First-principles data

An O atom (neighbours Ga at 1.90 Å (which has 4 O), Zn at 1.96 Å (3 O), Zn at 2.03 Å (5 O), Zn at 2.07 Å (3 O); 2.93 Å from the defect) at an O vacancy (charge 0; the missing O was bonded to 1 Ga and 3 Zn; nearest metals Ga at 1.6 Å, Zn at 1.6 Å, Zn at 1.9 Å, Zn at 2.5 Å and Zn at 3.3 Å) in amorphous In-Ga-Zn-O (In:Ga:Zn = 1:3:6) was studied in r2SCAN (remark: not checked against measurements; a learned potential made the glass; with the core hole its sign may differ), where its O 1s BE shift (initial state only) vs. mean O BE of the defect-free film equals 0.43 eV and its initial-state chemical shift of the O 1s XPS binding energy from the same atom's defect-free value equals 0.24 eV.
Sn_Ga in InGaZnO₄ (P2/m, #10) (Ga and Zn ordered in rows, charge +1, atom: O with 1 Ga at 1.92 Å, 2 Zn at 2.04 Å and 1 Sn at 2.12 Å, 2.1 Å from the defect) was studied in r2SCAN ΔSCF (remark: such values missed their lab check), where its O 1s XPS chemical shift vs. the equivalent site in the defect-free crystal equals 0.93 eV, its O 1s core-level binding energy shift relative to the average over O sites in the perfect crystal equals 1.01 eV, its initial-state contribution to the O 1s core-level shift relative to the same site in the perfect crystal equals 1.01 eV and its final-state contribution to the O 1s core-level shift relative to the same site in the perfect crystal equals -0.08 eV.